Computed values

According to r2SCAN+rVV10, Ca2MgBi2 (Cmc21) has a polar well depth upper bound of 33.8 meV/atom and a non-polar reference's energy above the crystal of 33.8 meV/atom.
According to r²SCAN, Sr4Zr4O11 (Pm) has a polar well depth upper bound of 11.2 meV/atom and a non-polar reference's energy above the crystal of 11.2 meV/atom.
At the r2SCAN+rVV10 level, BiAsN (Cm) shows a polar well depth upper bound of -7.8 meV/atom and a non-polar reference's energy above the crystal of -7.8 meV/atom.
According to r2SCAN+rVV10, ordered Sn0.25Ge0.75Te (Pmn2_1) has a polar well depth upper bound of 10.5 meV/atom and a non-polar reference's energy above the crystal of 10.5 meV/atom.
According to r2SCAN+rVV10, Ca2MgBiSb (Cmc2_1) has a polar well depth upper bound of 40.4 meV/atom and a non-polar reference's energy above the crystal of 40.4 meV/atom.
According to r2SCAN+rVV10, BaSrMgSb2 (Cmc2_1) has a polar well depth upper bound of 48.0 meV/atom and a non-polar reference's energy above the crystal of 48.0 meV/atom.
According to r2SCAN+rVV10, TaRhS4 (Pmn2_1) has a polar well depth upper bound of 2.9 meV/atom and a non-polar reference's energy above the crystal of 2.9 meV/atom.